Computed values

We ran PBEsol on Zr2PdIn (space group P4/mmm) and found that its lowest Γ-point phonon frequency excluding acoustic modes (imaginary reported as negative) is 93.97 cm⁻¹, its phonon contribution to the basal-plane electrical resistivity at room temperature is 25.64 micro-ohm cm, its e-ph resistivity at room temperature (I ∥ c) is 22.96 micro-ohm cm, its dimensionless electron–phonon coupling λ_el-ph is 0.400 and its mean free path of electrons at room temperature is 5.861 nm.

We ran optB88-vdW on ZrTi₂Se₆ (space group R-3) and found that its lowest Γ-point phonon frequency excluding acoustic modes (imaginary reported as negative) is 67.45 cm⁻¹.